First-principles data

| Formula | Space group | Method | G [GPa] | Young modulus [GPa] |
|---|---|---|---|---|
| CeYRh4 | F-43m | r²SCAN | 55 | 148 |